Simulation summary

| Formula | Symmetry | Case | Theory | Calculated bandgap energy [eV] |
|---|---|---|---|---|
| HgZnTe₂ | P3m1, No. 156 | (11-20) face, 9.0 Å thick film | DFT-HSE06 | 1.88 |